First-principles data

cubic Be<sub>13</sub>Ca (#226), (1 0 0) face, 2 Be termination above 2 Be and 5 Be / r2SCAN / electron work function: 4.89 eV
hexagonal PtY<sub>2</sub>Si<sub>3</sub> (#191), (10-10) face, PtSi termination above 2 Si / r2SCAN / electron work function: 5.05 eV
hexagonal GaTa<sub>4</sub>C<sub>3</sub> (#194), (0001) face, Ga termination above Ta / r2SCAN / electron work function: 4.48 eV
hexagonal TaInSe<sub>2</sub> (#187), (10-11) face, a half-occupied layer of Se termination above Se and Ta / r2SCAN / electron work function: 5.05 eV
LaPtGe (I41md), (101) surface, ending in La over Ge / r2SCAN / electron work function: 2.91 eV
antiperovskite AlSc<sub>3</sub>C (#221), (1 1 0) face, a half-occupied layer of Sc termination above ScAlC / r2SCAN / electron work function: 2.45 eV
tetragonal Sn<sub>3</sub>Ge (#115), (1 0 1) face, a half-occupied layer of Sn termination above SnGe / r2SCAN / electron work function: 4.26 eV
tetragonal Sn<sub>2</sub>NiMgLa (#129), (1 1 2) face, Ni termination above Sn / r2SCAN / electron work function: 3.93 eV
hexagonal AuCaSb (#194), (10-12) face, AuSb termination above 2 Ca / r2SCAN / electron work function: 3.60 eV
tetragonal PdBaSi<sub>3</sub> (#107), (1 0 0) face, PdBaSi3 termination above PdBaSi3 / r2SCAN / electron work function: 3.46 eV
cubic Ti<sub>4</sub>ON<sub>3</sub> (#221), (1 0 0) face, Ti<sub>2</sub>ON termination above Ti<sub>2</sub>N<sub>2</sub> / r2SCAN / electron work function: 2.46 eV
orthorhombic Al<sub>10</sub>Ru<sub>2</sub>Gd (#63), (1 1 1) face, 1.5 Al (out of 2 Al) termination above 2 Al and GdAl / r2SCAN / electron work function: 4.10 eV
monoclinic BiIn<sub>3</sub>Te (#11), (1 0 0) face, a half-occupied layer of In termination above Te / r2SCAN+rVV10 / electron work function: 4.42 eV
Fe3Ir8 (C2/m), (113) surface, ending in Fe3Ir8 over Fe3Ir8 / r2SCAN / electron work function: 5.22 eV
hexagonal Mg<sub>2</sub>La (#194), (0001) face, 3 Mg termination above La / r2SCAN / electron work function: 3.78 eV
Sc4GeSe3 (I4/mmm), (001) surface, ending in Sc over 2 Se / r2SCAN / electron work function: 2.94 eV
tetragonal Sn<sub>2</sub>PtIrSr (#129), (1 0 0) face, Sn2PtIrSr termination above Sn2PtIrSr / r2SCAN / electron work function: 3.93 eV
Ca2ScHfBi4 (P2/m), (100) surface, ending in half a plane of CaSc over Bi / r2SCAN+rVV10 / electron work function: 2.80 eV
3R-silver nickelate (#166), (0001) face, a half-occupied layer of Ag termination above O / r2SCAN / electron work function: 3.81 eV
tetragonal Pd<sub>2</sub>Ti (#139), (1 0 1) face, Pd termination above Ti / r2SCAN / electron work function: 4.47 eV
rock salt lutetium monoselenide (#225), (1 1 1) face, Lu termination above Se / r2SCAN / electron work function: 3.90 eV
tetragonal Cu<sub>3</sub>SiO<sub>4</sub> (#121), (1 1 4) face, O termination above 2 Cu / r2SCAN / electron work function: 5.13 eV
CuSi64 (R-3m), (11-20) surface, ending in 16 Si over 16 Si and 16 Si / r2SCAN / electron work function: 4.94 eV
CaIn3Bi4 (C2/m), (001) surface, ending in In over Bi / r2SCAN+rVV10 / electron work function: 4.11 eV
monoclinic Sn<sub>4</sub>Pd<sub>2</sub>Sr<sub>3</sub> (#12), (0 0 1) face, Sn termination above Sr / r2SCAN / electron work function: 2.90 eV
ε-Ti2N (P42/mnm), (001) surface, ending in half a plane of Ti2N over Ti2N / r2SCAN / electron work function: 2.95 eV
orthorhombic Ni<sub>3</sub>Ge<sub>2</sub> (#51), (0 0 1) face, Ge termination above 2 Ni / r2SCAN / electron work function: 4.55 eV
tetragonal USbTe (#129), (1 0 0) face, a half-occupied layer of USbTe termination above USbTe / r2SCAN+rVV10 / electron work function: 4.23 eV
La5Ru19P12 (P-62m), (10-10) surface, ending in LaRu3P2 over Ru / r2SCAN / electron work function: 3.65 eV
ScTiRu2 (Fm-3m), (100) surface, ending in ScTi over 2 Ru / r2SCAN / electron work function: 3.38 eV
Ta6Zn7 (R-3m), (10-11) surface, ending in half a plane of Ta over Ta and Zn / r2SCAN / electron work function: 4.08 eV
monoclinic Mo<sub>8</sub>P<sub>5</sub> (#6), (0 0 1) face, Mo termination above MoP / r2SCAN / electron work function: 4.55 eV